Formula  Case  Functional  Remark  Result
gaseous NbOBr2  name: dibromooxoniobium  binary-encounter-Bethe (BEB) theory on G0W0 levels//ωB97X-D3(BJ)  not checked against measurements  total ionisation cross section σ_ion for 10 eV electrons 0.0672 Å²; total ionisation cross section σ_ion for 12 eV electrons 0.491 Å²; total ionisation cross section σ_ion for 15 eV electrons 2.76 Å²; total ionisation cross section σ_ion for 20 eV electrons 6.35 Å²; total ionisation cross section σ_ion for 30 eV electrons 10.7 Å²; total ionisation cross section σ_ion for 50 eV electrons 13.7 Å²
gaseous TeS2  name: tellurium disulfide  binary-encounter-Bethe (BEB) theory on G0W0 levels//ωB97X-D3(BJ)  not checked against measurements  total ionisation cross section σ_ion for 10 eV electrons 0.275 Å²; total ionisation cross section σ_ion for 12 eV electrons 1.52 Å²; total ionisation cross section σ_ion for 15 eV electrons 4.03 Å²; total ionisation cross section σ_ion for 20 eV electrons 7.35 Å²; total ionisation cross section σ_ion for 30 eV electrons 11.2 Å²; total ionisation cross section σ_ion for 50 eV electrons 13.4 Å²
gaseous SeHMe  name: hydrido(methyl)selenium  binary-encounter-Bethe (BEB) theory on G0W0 levels//ωB97X-D3(BJ)  not checked against measurements  total ionisation cross section σ_ion for 10 eV electrons 0.265 Å²; total ionisation cross section σ_ion for 12 eV electrons 0.786 Å²; total ionisation cross section σ_ion for 15 eV electrons 1.86 Å²; total ionisation cross section σ_ion for 20 eV electrons 3.85 Å²; total ionisation cross section σ_ion for 30 eV electrons 6.40 Å²; total ionisation cross section σ_ion for 50 eV electrons 8.09 Å²
gaseous S(OH)  name: hydroxosulfur  binary-encounter-Bethe (BEB) theory on G0W0 levels//ωB97X-D3(BJ)  not checked against measurements  total ionisation cross section σ_ion for 10 eV electrons 0.0297 Å²; total ionisation cross section σ_ion for 12 eV electrons 0.436 Å²; total ionisation cross section σ_ion for 15 eV electrons 1.07 Å²; total ionisation cross section σ_ion for 20 eV electrons 2.25 Å²; total ionisation cross section σ_ion for 30 eV electrons 3.95 Å²; total ionisation cross section σ_ion for 50 eV electrons 5.34 Å²
gaseous APTES  name: (3-aminopropyl)triethoxysilane  binary-encounter-Bethe (BEB) theory on G0W0 levels//ωB97X-D3(BJ)  not checked against measurements  total ionisation cross section σ_ion for 10 eV electrons 0.120 Å²; total ionisation cross section σ_ion for 12 eV electrons 0.892 Å²; total ionisation cross section σ_ion for 15 eV electrons 4.15 Å²; total ionisation cross section σ_ion for 20 eV electrons 12.0 Å²; total ionisation cross section σ_ion for 30 eV electrons 24.1 Å²; total ionisation cross section σ_ion for 50 eV electrons 34.5 Å²
gaseous BF(OH)  name: fluoro(hydroxo)boron  binary-encounter-Bethe (BEB) theory on G0W0 levels//ωB97X-D3(BJ)  not checked against measurements  total ionisation cross section σ_ion for 10 eV electrons 0.0376 Å²; total ionisation cross section σ_ion for 12 eV electrons 0.175 Å²; total ionisation cross section σ_ion for 15 eV electrons 0.392 Å²; total ionisation cross section σ_ion for 20 eV electrons 1.11 Å²; total ionisation cross section σ_ion for 30 eV electrons 2.56 Å²; total ionisation cross section σ_ion for 50 eV electrons 4.03 Å²
gaseous WCl2  name: tungsten dichloride  binary-encounter-Bethe (BEB) theory on G0W0 levels//ωB97X-D3(BJ)  not checked against measurements; a ground state's spin is unsure  total ionisation cross section σ_ion for 10 eV electrons 0.297 Å²; total ionisation cross section σ_ion for 12 eV electrons 0.909 Å²; total ionisation cross section σ_ion for 15 eV electrons 2.96 Å²; total ionisation cross section σ_ion for 20 eV electrons 6.21 Å²; total ionisation cross section σ_ion for 30 eV electrons 10.0 Å²; total ionisation cross section σ_ion for 50 eV electrons 12.6 Å²
gaseous PtO  name: platinum monoxide  binary-encounter-Bethe (BEB) theory on Hartree-Fock orbitals with an ωB97M-V threshold  not checked against measurements  total ionisation cross section σ_ion for 10 eV electrons 0.0275 Å²; total ionisation cross section σ_ion for 12 eV electrons 0.297 Å²; total ionisation cross section σ_ion for 15 eV electrons 1.22 Å²